First-principles data

a single Fe adatom at a triangular-microfacet step edge (B step) on the (0001) face of Ru was studied in DFT (PBEsol), where its first-neighbor distance to Ru at the foot of the step equals 2.38 Å, its q_Bader at the step foot equals 0.33 e and its unsigned Hirshfeld atomic spin moment at the foot of the step equals 2.99 μ_B.